Simulation summary

## zinc-blende InAs (F-43m), Cuᵢ center
hybrid DFT (HSE06) results
distance from the Cu atom to its nearest neighbour, As (charge +1): 2.47 Å

## cubic BAs (F-43m), Cu on B's site
DD-RSH-CAM results
distance from the Cu atom to its nearest neighbour, As (charge -2): 2.20 Å
displacement of the Cu atom from the lattice site (charge -2): 0.01 Å

## CuAu-ordered GaAlAs2 (P-4m2), Cu on Ga's site, an ordered alloy
DFT (r2SCAN) results
distance from the Cu atom to its nearest neighbour, As (charge -1): 2.38 Å
displacement of the Cu atom from the lattice site (charge -1): 0.01 Å
distance from the Cu atom to its nearest neighbour, As (charge -2): 2.38 Å
displacement of the Cu atom from the lattice site (charge -2): 0.01 Å